Computed values

We ran r2SCAN meta-GGA on Sn_Hf-Sn_Hf in monoclinic HfO2 in P2_1/c, no. 14 (most stable configuration of each charge state) (remark: its two charges lie on unlike sites or axes; not checked against measurements) and found that its (2-/0) defect level above the top of the valence band is 3.75 eV, its pressure coefficient of the (0/-2) transition level relative to the valence band maximum is 54 meV/GPa and its pressure coefficient of EC − ε(0/-2) is -48 meV/GPa.

We ran r2SCAN+rVV10 on vanadium on Ti's site in free-standing monolayer TiS3 (remark: the carrier is lower when delocalised; such values missed their lab check) and found that its acceptor ionization energy (-/0) is 1.30 eV, its (-/0) defect level below the bottom of the conduction band is -0.78 eV and its absolute (0/-1) transition level (vacuum level = 0) is -4.29 eV.